Computed values

- P2O5-SiO2 glass with an atomic ratio Si:P of 8:1 (model composition Si₃₂P₄O₇₄), reaction P-O + HCl → P-Cl + H-O of one molecule with one P-O bond, at one 1.58 Å bond picked for a low product, with the attacked P bonded to 4 O, and the leaving O to 1 P and 1 Si at an angle of 143° to the bond, with the molecule beside it, before it reacts: r²SCAN+rVV10 (remark: the glass is a bond-switching model) Bader atomic charge Q of the attacked phosphorus centre 3.79 e, QTAIM charge of the leaving O atom -1.60 e, partial charge (Bader) on the molecule's Cl -0.53 e, Bader effective charge of the H atom that undergoes transfer 0.48 e
- borophosphosilicate glass with three B and two P to 14 Si (modelled as Si28B6P4O75), reaction P-O + H2O → P-OH + H-O of one molecule with one P-O bond, at one 1.58 Å bond picked for a low transition state, with the attacked P bonded to 4 O, and the leaving O to 1 P and 1 Si at an angle of 131° to the bond, at the transition state: r²SCAN+rVV10 (remark: the glass is a bond-switching model; other bonds change too; the highest of 3 saddles; the H passes by way of another atom; a higher saddle may lie on the way) Bader atomic charge Q of the attacked phosphorus centre 3.76 e, QTAIM charge of the leaving O atom -1.52 e, partial charge (Bader) on the molecule's O -1.42 e, Bader effective charge of the H atom that undergoes transfer 0.69 e